Calculated properties

[DFT-PBEsol] Ruddlesden-Popper phase Ca5Hf4O13, stress-free, space group Cmc21, the ideal Ruddlesden-Popper cell's axes a ≤ b (remark: the same calculation in PBEsol on the r2SCAN+rVV10 structure missed its lab check): ion-clamped dielectric constant in the a direction = 4.33, high-frequency relative permittivity ε_∞ in the b direction = 4.33, optical-frequency dielectric constant for E ∥ c = 4.25
[RPBE//rev-vdW-DF2] reaction Sc(Me-amd)3* → Sc(CH3NC(CH3)NCH2)(Me-amd)2* + H* on Al/Sc-terminated Al3Sc(111) precovered with 3.4 C2H5 per nm², 2.03 nm² cell, Me-amd: N,N'-dimethylacetamidinate: transition-state energy relative to the gas-phase reactant = 3.78 eV, coverage-induced shift of the transition-state energy from its clean-surface value, both relative to the gas phase = 2.38 eV
[HISS] Si on C's site near the interface of Al2O3 on 4H-SiC(0001), 5.8 Å into the 4H-SiC from interface 2, the C face, (000-1), of 4H-SiC against Al2O3, at a site bonded to 4 Si (remark: one site in one model; shallow levels aren't counted): equilibrium charge state for E_F = E_VBM of 4H-SiC = 1 e, lowest-formation-energy charge state at the 4H-SiC conduction band minimum = 0.00 e
[r2SCAN+rVV10] one adsorbed Bi atom on an Ag(100) substrate: nearest-neighbor Ag distance at the saddle point of the minimum-barrier hop = 2.68 Å, adatom z coordinate at the saddle point of the easiest hop, with the clean surface's topmost atom at z = 0 = 2.05 Å, Bader charge at the transition state of the lowest-barrier hop = 0.07 e, adatom spin moment magnitude (Hirshfeld) at the lowest-barrier hopping saddle point = 0.00 μB